First-principles data

At the r²SCAN+rVV10 level, the reaction O-[C4H12NSi]* + Ru(EtCp)2 → O-Ru(EtCp)* + [C4H12NSi]EtCp (Ru(EtCp)2 = bis(ethylcyclopentadienyl)ruthenium) at a full inhibitor layer of bis(dimethylamino)dimethylsilane (bound by SiMe2(NMe2)2 + H* → SiC4H12N* + C2H7N; 2.1 per nm²), less one molecule per cell, on amorphous SiO₂ with 4.1×10¹⁴ OH/cm² (in-plane cell area 1.45 nm²) (remark: an unconfirmed saddle; one patch of a glass that a learned potential made; the reference layer relaxed to a lower form; the slab has a lower form) shows a reacting Si-C distance at the transition state of 2.11 Å, a reacting Ru-O distance at the transition state of 2.76 Å, a reacting Si-O distance at the transition state of 1.92 Å, a reacting Ru-C distance at the transition state (shortest of 5) of 2.17 Å and a reacting Ru-C distance at the transition state (longest of 5) of 2.59 Å.
According to r²SCAN+rVV10, the reaction O-[C3H9Si]* + GaMe3 → O-GaMe2* + [C3H9Si]Me (GaMe3 = trimethylgallium) at a full inhibitor layer of (dimethylamino)trimethylsilane (bound by SiMe3(NMe2) + H* → SiC3H9* + C2H7N; 2.7 per nm²), less one molecule per cell, on amorphous Al₂O₃ with 7.2×10¹⁴ OH/cm² (in-plane cell area 1.11 nm²) (remark: an unconfirmed saddle; one patch of a glass that a learned potential made; the slab has a lower form) has a reacting Si-C distance at the transition state of 2.26 Å, a reacting Ga-O distance at the transition state of 1.91 Å, a reacting Si-O distance at the transition state of 1.86 Å and a reacting Ga-C distance at the transition state of 2.15 Å.